Computed values

* Y2ScInN4 (Cm), -1% biaxial strain in the (001) plane: DFT-PBEsol lowest zone-center optical phonon frequency (negative if imaginary) 114.7 cm^-1, direction-averaged optical dielectric constant 9.497, direction-averaged n(0) 3.082